First-principles data

Crystal  Space group  Case  Method  Remark  Isotropic hyperfine parameter a(⁶⁹Ga) [MHz]  Axial hyperfine coupling constant b of ⁶⁹Ga (with A∥ = a + 2b) [MHz]
wurtzite GaN  P63mc  As on N's site next to Mg on Ga's site, charge 0, spin 1/2, about C3v symmetry, nucleus: Ga with 4 N at 1.93 to 2.00 Å, 4.88 Å from the atom with the most spin, mean of 3 alike  DFT-HSE06  the isotropic part lacks core polarization  -3.15  2.75